Computed values

Formula  Theory  Result
Al(CH$_3$CH(CH$_3$)O)Cl$_2$/γ-TiAl(110) (Al termination)  rev-vdW-DF2  shortest bond from adsorbate Al to surface Ti 2.76 Å; shortest bond from adsorbate Al to surface Al 2.79 Å; shortest bond from adsorbate O to surface Al 1.88 Å; shortest bond from adsorbate Cl to surface Al 2.40 Å; C-C bond length within the adsorbate 1.52 Å; Al-O bond length within the adsorbate 1.85 Å
adsorbed Al(C$_2$H$_5$) on Al-terminated Al$_3$Ti(110)  rev-vdW-DF2  shortest bond from adsorbate Al to surface Ti 2.57 Å; shortest bond from adsorbate Al to surface Al 2.91 Å; Al-C bond length within the adsorbate 1.98 Å; C-H bond length within the adsorbate 1.10 Å; C-C bond length within the adsorbate 1.54 Å